LiF, P = 20 GPa | LDA | calculated band gap: 11.6 eV; vs experimental value: LiF (Fm-3m) at ambient pressure: band gap = 13.7 eV (single crystal, optical absorption)